DFT results

Calculations on C on O's site next to La on Al's site in alpha-Al2O3 (space group R-3c) (charge +1, spin 1/2, about C1 symmetry, nucleus: O with 3 Al at 1.82 to 2.14 Å, 2.35 Å from the atom with the most spin) with HSE (remark: this charge is never the stable one) yield a p-projected spin magnetization within the atom's PAW sphere of 0.105 electrons.

With HSE, we obtain for Zn on the La site in A-lanthana (charge +2, spin 3/2, about C3v symmetry, nucleus: O with 5 La at 2.69 to 2.77 Å and 3 O at 2.95 to 3.08 Å, with the most spin, mean of 3 alike) (remark: a lower, rearranged state exists; the ground state is unsure) a p-projected spin magnetization within the atom's PAW sphere of 0.691 electrons.